First-principles data

compound; symmetry; case; method; result
Ga2 N1 P1; No. 160; +1.5% (0001) biaxial strain; DFT (r2SCAN); "strain energy per atom 5.191 meV per atom; mean in-plane normal stress in the tension-positive convention 3.472 GPa"
Cu1 Nb2 Sb3; No. 115; ε = +1.5% along [001], all other strain components zero; PET-MAD-S 1.6 (machine-learned potential); "strain energy per atom 2.640 meV per atom; longitudinal stress in uniaxial tension (+) or compression (−) 2.781 GPa"
BeZnO2; I-42d; +1.5% biaxial strain in the (100) plane; PET-OMAD-S+D3(BJ) (machine-learned potential); "strain energy per atom 2.579 meV per atom; mean in-plane normal stress in the tension-positive convention 3.056 GPa"
Ge2 S1 Se3; No. 8; -3.6% biaxial strain in (001), no Poisson relaxation; rVV10; "strain energy per atom 15.91 meV per atom; mean in-plane normal stress in the tension-positive convention -2.698 GPa"
As2 K1 Ta1; No. 122; +1.6% biaxial strain in (001), no Poisson relaxation; PET-OMat-S (machine-learned potential); "strain energy per atom 3.042 meV per atom; mean in-plane normal stress in the tension-positive convention 0.828 GPa"
LiNbO3-type zinc metastannate; No. 161; +2% (11-20) biaxial strain; rigid-ion Morse (force field); "strain energy per atom 8.900 meV per atom; mean in-plane normal stress in the tension-positive convention 6.284 GPa"
Cs2 O5 P2 S1; No. 44; +2% biaxial strain in (001), no Poisson relaxation; DFT (r2SCAN); "strain energy per atom 2.015 meV per atom; mean in-plane normal stress in the tension-positive convention 0.648 GPa"
Ga1 In3 S3 Te1; No. 6; +1% (001) biaxial strain; PET-MAD-S 1.6 (machine-learned potential); "strain energy per atom 0.776 meV per atom; mean in-plane normal stress in the tension-positive convention 0.461 GPa"
As2 Ge2 Te5; No. 164; under uniaxial strain of -2.25% in the [11-20] direction; r2SCAN+rVV10; "strain energy per atom 3.625 meV per atom; longitudinal stress in uniaxial tension (+) or compression (−) -1.896 GPa"
alpha-zinc pyrovanadate; No. 15; under uniaxial strain of -1% in the [001] direction; SevenNet-0+D3(BJ) (machine-learned potential); "strain energy per atom 0.388 meV per atom; longitudinal stress in uniaxial tension (+) or compression (−) -0.915 GPa"
cadmoselite (cadmium selenide); -; under uniaxial strain of -0.75% in the [11-20] direction; optB86b-vdW; "strain energy per atom 0.190 meV per atom; longitudinal stress in uniaxial tension (+) or compression (−) -0.282 GPa"
Cd3 Te4 Zn1; No. 38; ε = +3% along [100], all other strain components zero; DFT (PBEsol); "strain energy per atom 5.878 meV per atom; longitudinal stress in uniaxial tension (+) or compression (−) 1.889 GPa"